Crystal & Space group & System & Method & Remark & Net spin moment of the cell [μB] & Largest spin moment on one atom [μB] \\
\hline
ordered Ge0.75Si0.25O2 & C2 & point defect In_{Ge} (site 2 of 2), 1 in 6 & PBEsol+D3(BJ) & - & 1 & 0.235 \\
ScYSi2O7 & C2 & point defect Ga_{Si}, 1 in 6 & vdW-DF-cx & - & 1 & 0.506 \\
K2Sb2Al2O7 & P-3m1 & point defect Si_{Sb}, 1 in 4 & r2SCAN & - & 1 & 0.087 \\
ordered Sc0.75In0.25N & Cmmm & point defect V_{N}[0] (next to 1 In and 5 Sc), 32-atom cell & PBEsol & doubtful & 0.327 & 0.050 \\
ordered Sc0.75Al0.25N & R-3m & point defect V_{Al}[0], 32-atom cell & r2SCAN+rVV10 & doubtful: the moment doesn't fit the electron count, so bands are partly filled on this k-mesh & 2.06 & 0.232 \\
Mn2Rb3Cl7 & I4/mmm & point defect V_{Rb}[0] (12-fold site), 24-atom cell & PBE & - & 19 & 4.211 \\
Au2SrO4 & I4_1/a & point defect Au_{i}[0], 28-atom cell & PBEsol & doubtful: the moment doesn't fit the electron count, so bands are partly filled on this k-mesh & 0.786 & 0.109 \\
Mg2SiGeO6 & R3 & Ga substituting for Si, 1 in 4 & PBE & - & 1 & 0.102 \\